We ran transition-state theory with Eckart tunneling on PBE0-D3(BJ)//ωB97X-D3(BJ) on the homogeneous gas-phase addition reaction Rh(acac)(1,5-COD) + CH3OH → RhH(CH3O)(acac)(1,5-COD) (acac: acetylacetonate, cod: 1,5-cyclooctadiene) (remark: the same calculation in ωB97M-V missed its lab check on rates; may be far slower at low pressure) and found that its log10(k∞/cm³ molecule⁻¹ s⁻¹) at 100 °C is -37.4, its log10(k∞/cm³ molecule⁻¹ s⁻¹) at 200 °C is -32.6, its log10(k∞/cm³ molecule⁻¹ s⁻¹) at 300 °C is -29.5 and its log10(k∞/cm³ molecule⁻¹ s⁻¹) at 400 °C is -27.3.
We ran RPBE//rev-vdW-DF2 on SiCl3N(C(CH3)(NCH3))(CH3) on Ni/Si-terminated NiSi (010) in the b < a < c axis setting (remark: the same calculation in rev-vdW-DF2 missed its lab check; a lower, chelated state may have been missed; may include a sideways shift of the top layer, which this method favours) and found that its ΔEf (references: CH4(g), NH3(g), SiH4(g), HCl(g), H2(g)) is 2.97 eV.
When an O atom (bonded to 1 Ga and 3 Zn; 3.10 Å from the defect) at an O vacancy holding two H (charge +2; as one H on metal and a hydroxyl; the missing O was bonded to 2 Ga and 1 Zn; nearest metals Ga at 1.8 Å, Ga at 1.9 Å, Zn at 3.2 Å, Ga at 3.4 Å and Ga at 3.5 Å) in amorphous Ga-Zn oxide (Ga:Zn = 2:1) is calculated with LAK on r2SCAN geometries (remark: such values missed their lab check; a learned potential made the glass), the ¹⁷O quadrupole coupling constant (C_Q) is 3.31 MHz.
We ran detailed balance with unit sticking on RPBE//rev-vdW-DF2 on CH3NCH2 surface species on a Mo5Si3(110) slab with silicon termination (remark: the same calculation in rev-vdW-DF2 missed its lab check on binding energies) and found that its log10(kd/s⁻¹) for desorption at 200 °C is 6.8, its log10(kd/s⁻¹) for desorption at 300 °C is 8.8 and its log10(kd/s⁻¹) for desorption at 400 °C is 10.2.
We ran optB86b-vdW on r2SCAN geometries on Mn_N in Nb4N3 (niobium nitride) (No. 139) (energetically preferred site among the inequivalent ones) (remark: not checked against measurements) and found that its defect formation energy of dissolved Mn, chemical potentials set by bulk Mn and N2 is 6.15 eV.
We ran r2SCAN on HSE06 geometries on Ga_Si-K_i in quartz (SiO2) (No. 154) (charge +1, spin 1/2, about C1 symmetry, nucleus: K with 8 O at 2.42 to 3.07 Å, part of the defect, 3.27 Å from the atom with the most spin) (remark: HSE06, which gave the structure, may spread the hole too far; the isotropic part lacks core polarization) and found that its isotropic ³⁹K hyperfine coupling a is -0.28 MHz and its b for ³⁹K (A∥ = a + 2b) is 0.05 MHz.
When an O vacancy near the interface of amorphous La2O3 on amorphous SiO2 (2.4 Å into the amorphous La2O3 from interface 1) is calculated with HSE06 (remark: one site in one model; a lower structure may be missing; this method missed its lab check), the +2/+1 trap level above the valence band edge of amorphous La2O3 is 3.20 eV.
When Al on Si's site next to B on C's site in 4H-SiC (P63mc) (4H polytype, charge +1, spin 1/2, on the hexagonal site of Si and the quasi-cubic site of C, about Cs symmetry, nucleus: Si with 4 C at 1.88 to 1.89 Å, 4.74 Å from the atom with the most spin, mean of 2 alike) is calculated with DD-PBE0 on HSE06 geometries (remark: this charge is never the stable one; probably depends on the cell's size), the Voronoi spin population of the atom is 0.007 electrons.
We ran r2SCAN-D4/SMD//B3LYP-D4 with no outer waters on the aqueous complexation reaction [Ir(H2O)6]3+ + C2H3N3 = [Ir(C2H3N3)(H2O)5]3+ + H2O (ligand, in any protonation state: 1,2,4-triazole) (remark: the same calculation in ωB97M-V/SMD missed its lab check; the method's mean absolute error on like measurements is 10.1 log units) and found that its log₁₀ K_bind (25 °C) is 12.5.
When an extra Nb atom in amorphous Ru50Zr50 (relaxed from the largest voids, mean over sites) is calculated with r2SCAN (remark: this method missed its lab check; a learned potential made the glass; some hops end in hardly any well; single hops understate the barrier to diffusion), the min Em (single hop) is 1.29 eV.
When the reaction Ga-O + H2O → Ga-OH + H-O of one molecule with one Ga-O bond in InGaZnO4 in non-crystalline form (one typical bond, r(Ga–O) = 1.84 Å, CN(attacked Ga) = 4 O, CN(leaving O) = 2 Ga + 1 Zn, θ at O = 118°, 122° relative to the bond) is calculated with PBE0-D3(BJ) on r2SCAN+rVV10 geometries (remark: the same calculation in r2SCAN+rVV10 missed its lab check on reaction energies; a learned potential made the glass; other bonds change too; the search is unsure in glasses with a metal; the attacked bond doesn't fully break; includes a lasting rearrangement of the glass), the overall reaction energy from the free gas molecule and guest-free glass to the product (negative if downhill) is 0.85 eV.
When the rupture of the Ti–N linkage of TiF3-NHTi(OH)3, a molecular model of the oxidised titanium nitride surface, by the F⁻ anion in aqueous medium (with 3 extra explicit water molecules and 1 M etchant, route where the new group first attaches to the metal) is calculated with PBE0-D3(BJ)/SMD//B3LYP-D4 (remark: this method missed its lab check; no saddle was found, so a constrained structure stands in for it; includes the metal's uptake of water; the metal may hold too few waters; forms with a further bridge, which can be much lower, were left out), the relative free energy of TS2 at 25 °C (Ti-N cleavage, separated reactants taken as zero) is -66.2 kJ mol⁻¹.
When Cl_O-F_O in monoclinic ZrO2 (No. 14) (charge -1, spin 1/2, on the O site with 3 Zr at a mean 2.09 Å and the O site with 3 Zr at a mean 2.09 Å, about C1 symmetry, nucleus: O with 4 Zr at 2.15 to 2.26 Å, 3.81 Å from the atom with the most spin) is calculated with r2SCAN on HSE06 geometries (remark: this charge is never the stable one), the quadrupolar coupling constant χ of oxygen-17 is -0.49 MHz and the Voronoi spin population of the atom is 0.035 electrons.
When SiH2Cl2* on iPr-DAD-precovered Si-terminated CoSi2(111) (0.7 iPr-DAD per nm²) (1.49 nm² cell, iPr-dad: 1,4-diisopropyl-1,4-diazabutadiene) is calculated with rev-vdW-DF2, the net atoms-in-molecules (AIM) charge of the adsorbate is -0.05 e, the ΔWF on adsorption is 0.07 eV and the highest unscaled harmonic adsorbate frequency ω_max is 2202 cm-1.
When W diffusing by the vacancy mechanism in NbSi2 (niobium silicide) (No. 180) (Nb-substitutional, in a pair with V_Nb, rich limits at Δμi = 0 or zero vacancy formation energy, whichever is reached first, without other compounds) is calculated with RPBE on r2SCAN geometries (remark: the same calculation in r2SCAN missed its lab check; diffusion in real samples may be far faster), the Q with thermal equilibrium vacancies (Nb-rich limit) is 8.52 eV and the Q with thermal equilibrium vacancies (Si-rich limit) is 6.94 eV.
We ran PBEsol on the band of the bend of OH bonded to two Hf (mixed with the Hf-O stretch of OH bonded to two Hf; the 5th highest in wavenumber of 5 such; 5 modes per cell) at the reacting site after the step O-H* + O-HfCl3* → (O)2HfCl2* + HCl (earlier: HfCl4 binds at O-H and loses Cl as HCl) on amorphous HfO2 with 6.7 OH per nm² (1.2 nm² cell) (remark: not checked against measurements; one small patch, and a learned potential made the glass; the product may have lower forms) and found that its IR intensity per cell from the dynamic dipole normal to the surface is 110 km/mol.
We ran r2SCAN on Zn_Si-F_i in diamond cubic Si (No. 227) (minimum-energy configuration at every charge state) and found that its lowest principal elastic dipole moment at charge 0 (positive sign: defect expands the lattice) is 1.3 eV, its middle principal value of the elastic dipole tensor Pij at q = 0 (positive = expands the crystal) is 9.2 eV and its elastic dipole tensor, max. principal value (q = 0, > 0 for expansion) is 16.1 eV.
We ran harmonic transition-state theory on r2SCAN+rVV10//rev-vdW-DF2 on the reaction I2* → 2 I* on Ru/Si-terminated CsCl-type RuSi(110) (remark: the same calculation in rev-vdW-DF2 missed its lab check on barriers; no saddle, as the path falls straight to the products; a reactant or product has no intact minimum) and found that its log10(k_rev/s⁻¹) at 300 °C, per site at unit coverages is -7.1.
We ran PBEsol on HSE06 geometries on Y_Al-V_Al in wurtzite AlN (No. 186) (charge -1, spin 1, about Cs symmetry, nucleus: Al with 4 N at 1.86 to 1.89 Å, 1.86 Å from the atom with the most spin, mean of 2 alike) (remark: the isotropic part lacks core polarization) and found that its isotropic ²⁷Al HFCC is -11.5 MHz and its b(²⁷Al) = (A∥ − A_iso)/2 is 0.35 MHz.
We ran r2SCAN on a Ga atom (bonded to 4 O; 2.45 Å from the defect) at interstitial H (charge +1; as a hydroxyl; nearest metals Ga at 2.4 Å, Ga at 2.4 Å, Ga at 2.5 Å, Ga at 2.9 Å and Zn at 3.1 Å) in amorphous gallium zinc oxide with an atomic Ga:Zn ratio of 5:1 (remark: not checked against measurements; a learned potential made the glass; without the cell's charged background, about 0.2 eV higher per unit of positive charge; with the core hole its sign may differ) and found that its initial-state contribution to the Ga 1s binding energy shift from the average over Ga atoms in the defect-free film is -0.11 eV and its initial-state Ga 1s core-level binding energy shift relative to the same atom in the defect-free structure is 0.17 eV.
We ran HISS on S_Ge-F_i in diamond-cubic Ge (No. 227) (spin magnetic moments of 1 and 0 μB in charge states 0 and -1, respectively) (remark: one charge is never the lowest (negative U); it has rearranged away from the named sites; such values missed their lab check) and found that its reorganisation energy λ for q = 0, starting at the q = -1 equilibrium geometry is 0.51 eV.
When Pt_i in alpha-quartz GeO2 (in the most stable geometry along its diffusion pathway) is calculated with PBEsol (remark: a rival form or path lies close; not checked against measurements), the V_rel (q = 0) is 17.5 Å^3.
We ran transition-state theory with Eckart tunneling on ωB97M-V//ωB97X-D3(BJ) on the gas-phase protolysis TiCpCl3 + N2H4 → Ti(NH2NH)CpCl2 + HCl (remark: this method missed its lab check on rates; one step's saddle wasn't found in DFT) and found that its log10(k∞/cm³ molecule⁻¹ s⁻¹) at 100 °C is -17.3, its log10(k∞/cm³ molecule⁻¹ s⁻¹) at 200 °C is -17.0, its log10(k∞/cm³ molecule⁻¹ s⁻¹) at 300 °C is -16.9 and its log10(k∞/cm³ molecule⁻¹ s⁻¹) at 400 °C is -16.7.
When the reaction H* + H* → H2(g) (recombinative desorption) at two bonded surface atoms (Al-H and Sb-H) on AlSb (110) surface, otherwise clean (slab model with a 1.61 nm² lateral cell) is calculated with ωB97M-V//r2SCAN+rVV10 (remark: not checked against measurements), the reaction energy to the separated products is 0.19 eV, the reaction energy ΔE before by-product desorption, products adsorbed is 0.05 eV and the desorption energy of the gas-phase product is 0.14 eV.